Computed values

Within DFT (r2SCAN), Mg6ScY (P4/mmm, tetragonal) is found to have a heat of formation of -0.05 eV/atom. Within RPA@r2SCAN, AuBiSn (F-43m, cubic) is found to have a heat of formation of 0.02 eV/atom. Within r2SCAN-L, BaAg3Ga (I4mm) is found to have a heat of formation of -0.24 eV/atom. Within PET-OMat-S (machine-learned potential), ordered Cd0.625Hg0.375S (P3m1, trigonal) is found to have a heat of formation of -0.45 eV/atom.